Task: estimate the HSE06 hybrid DFT result for Ba2ScAlTe5 in Cmc2_1.
Answer: calculated band gap 1.6 eV

Task: estimate the r2SCAN meta-GGA result for TiNiGa in P-62m.
Answer: formation energy -0.6 eV per atom

Q: What does DFT (PBE) give for LiNiVF6 in P4_2nm?
A: The density is 3.78 g/cm³, the energy above competing phases is 27 meV/atom and the cohesive energy is 4.59 eV/atom.

Task: estimate the HSE06 hybrid DFT result for LiLaTi2O6 in Pmc21.
Answer: calculated least direct gap 4.64 eV

Task: estimate the r2SCAN meta-GGA result for LiSiBO4 in C222_1.
Answer: formation energy -2.8 eV per atom

Task: estimate the DD-RSH-CAM with spin-orbit coupling result for ordered BeIn0.75Al1.25S4 in Pm.
Answer: calculated band gap 3.2 eV

Task: estimate the HSE06 hybrid DFT result for CuMnO3 in P-1.
Answer: band gap by HSE06 2.32 eV

Q: What does r2SCAN meta-GGA give for Rb2Pd3Te4 in R-3m?
A: The magnetic moment is 0.0 μB per atom.

Q: What does isotropic Eliashberg theory in PBEsol give for KNi4Be2As2 in P4/mmm?
A: The superconducting temperature by isotropic Eliashberg theory is 0.0 K.

Task: estimate the HSE06 hybrid DFT result for KBaCo2O4 in I-4.
Answer: magnetic moment 0.1 μB per atom

Task: estimate the HSE06 hybrid DFT result for LiTl2LuF6 in P6_3mc.
Answer: magnetic moment 0.0 μB per atom

Task: estimate the DFT (PBEsol) result for Si6C8N3F15 in P3.
Answer: formation energy -2.0 eV per atom